formula  space group  system  theory  remark  result
Pb4CdS4Se  #160  -  HSE06  without LO-TO splitting  highest Γ-point phonon frequency 242 cm^-1
AgBC4N4  #215  uniaxial strain ε = -1% along [001]  SevenNet-l3i5 (machine-learned potential)  -  strain energy per atom 0.052 meV per atom; uniaxial stress (+ tensile, − compressive) -0.085 GPa
Cu8Se3O  #216  -  r²SCAN  -  highest zone-center phonon frequency of the computed cell 473.5 cm^-1
Si3Ge3N8  #166  -  PBEsol  -  computed smallest direct gap 2.712 eV
HgCu3S3Te  #160  -  PBEsol  -  enthalpy of formation -0.14 eV/atom
CaLaZn4  #216  -  PET-OMat-S (machine-learned potential)  without LO-TO splitting  highest Γ-point phonon frequency 163 cm^-1
KNaCa2Cl2Br4  #38  -  r2SCAN+D3(BJ)  -  hole effective mass (harmonic mean over directions) 1.415 m0; highest zone-center phonon frequency of the computed cell 246.5 cm^-1
Ga2Al3As4Bi  #160  -  PBEsol  -  elastic tensor component C44 29.13 GPa; Poisson's ratio (Hill) 0.275; longitudinal wave speed c_L in a polycrystal 4.625 km s⁻¹; transverse wave speed c_T in a polycrystalline solid 2.577 km s⁻¹; Debye temperature Θ_D from the average sound velocity 294.3 K